r2SCAN+rVV10 gives the etch step (*O)SiF3 + *Si-F → *O-*Si + SiF4(g), where the two that stay were already bonded before the step (SiF4 leaving, with a neighbour's F; once the site has reacted with 1 HF) on amorphous SiO2 surface with 4.1 fluorine atoms per square nanometer (initial d(Si-F) = 1.56, 1.57, 1.57 Å and d(Si-O) = 1.61 Å at the reacting Si, 1.61 Å bond broken, cell area 1.45 nm²) (remark: one patch of a glass that a learned potential made; one site of one small amorphous model; the saddle covers only part of the step; the saddle may be that of another motion; the surface is metastable, as it has a lower form; charges from the smooth valence density) a Bader charge of the reacting O atom at the transition state of -1.49 e and a Bader charge of the reacting F atom at the transition state of -0.86 e. r2SCAN+rVV10 predicts that SrO-terminated tetragonal SrTiO3(001), hydroxylated with 3.3 two-Sr-bridging OH and 3.3 lattice OH per nm², with PH3 adsorbed (associative (non-dissociative) adsorption at 0.83 nm⁻²) (remark: the real surface's reconstruction is left out; the surface is metastable, as it has a lower form) has a deformation energy of the surface of 0.03 eV, a deformation energy of the adsorbate of 0.01 eV, an interaction energy of the deformed adsorbate and surface of -0.46 eV, a nonlocal dispersion term of the adsorption energy of -0.17 eV, a zero-point energy change on adsorption of 0.05 eV and a highest harmonic wavenumber of the adsorbate of 2387 cm-1. r2SCAN molecular dynamics predicts that a recoiling W atom in WSe2 (2H polytype, bonded to 6 Se, 150-atom cell at 0 K, at r2SCAN+rVV10's lattice, kicked along [0.69 0.31 -1 -0.51], 31° from pointing at a bonded neighbour, on a line that passes 1.3 Å from the Se atom 2.2 Å ahead, one trajectory after a recoil of 27.1 eV) has a potential energy over the perfect crystal's (at 96.69 fs) of 19.65 eV, a potential energy over the perfect crystal's (at 139.27 fs) of 18.52 eV, a potential energy over the perfect crystal's (at 209.97 fs) of 18.70 eV, a potential energy over the perfect crystal's (at 315.87 fs) of 16.71 eV, a potential energy over the perfect crystal's (at 476.4 fs) of 15.84 eV and a potential energy over the perfect crystal's (at 707.81 fs) of 14.99 eV. r2SCAN ΔSCF predicts that an O atom (neighbours In at 2.09 Å (which has 5 O), In at 2.09 Å (5 O), Zn at 2.17 Å (5 O), In at 2.39 Å (7 O)) in amorphous InGaZnO_x (In/Ga/Zn molar ratio 3/2/1) (quenched sample no. 6, free of defects) (remark: not checked against measurements; a learned potential made the glass) has a core-level O 1s binding-energy shift (relative to its element's mean in the defect-free film) of 0.13 eV. rev-vdW-DF2 predicts that the reaction CCHCHCHCCHCHC* + O* → CCHCHCCCHCHC* + OH* on the Pt(111) surface has a C-H distance in the transition state (breaking bond) of 1.19 Å, a H-O distance in the transition state (forming bond) of 1.52 Å, a magnitude of the transition state's imaginary frequency (rigid slab) of 225 cm-1, a net Bader charge on the adsorbate in the transition state of -0.84 e and a zero-point correction to the forward barrier of -0.08 eV. DFT (r2SCAN) gives Fe_i migration in hafnium(IV) carbide (HfC) (space group Fm-3m, #225) a Bader charge of Fe (in the lowest state) of 0.43 e, a magnetic moment of Fe (in the lowest state) of 2.07 μB, a relaxation volume (in the lowest state) of 17.5 Å³, a shortest Fe-C distance (in the lowest state) of 1.96 Å and a shortest Fe-Hf distance (in the lowest state) of 2.34 Å. DD-PBE0 on HSE06 geometries predicts that a cobalt-for-aluminum substitution in wurtzite aluminium nitride (space group P6_3mc, #186) (charge -2, spin 1, about C1 symmetry, nucleus: Co with 4 N at 2.06 to 2.14 Å, part of the defect and with the most spin) (remark: transition-metal guests' couplings missed their lab check; the orbital term is left out, and may be large) has an isotropic ⁵⁹Co hyperfine coupling a of -132 MHz and an axial ⁵⁹Co hyperfine coupling b (A∥ = a + 2b) of -13.3 MHz. PBEsol ΔSCF on r2SCAN geometries gives a Zr atom (bonded to 8 O at 2.10 to 2.53 Å; bonded to the added O; 2.9 Å into the monoclinic ZrO2(010) from the electrode's outer plane) at interstitial O (2.5 Å into the monoclinic ZrO2(010) from the electrode's outer plane) in a stack of TiN(001)/m-ZrO2(010)/TiN(001) stack with 5.5 extra O atoms per nm² (remark: atoms' shifts narrowly missed their lab check; one small model of the interface; includes a wider rearrangement of the stack; atoms move off their sites; without the defect, a final state screened by an electron from the metal, up to 1 eV under the poorly screened one; a final state screened by an electron from the metal, up to 1 eV under the poorly screened one) a core-level Zr 3d binding-energy shift (relative to the same atom without the defect) of -0.05 eV, an initial-state part of the Zr 3d shift (relative to the same atom without the defect) of -0.16 eV and a final-state (screening) part of the Zr 3d shift (relative to the same atom without the defect) of 0.11 eV.